When orthorhombic AsNO (space group I2<sub>1</sub>2<sub>1</sub>2<sub>1</sub>) is calculated with PET-OMat-S (machine-learned potential), the mean atomic volume is 15.6 Å³ per atom.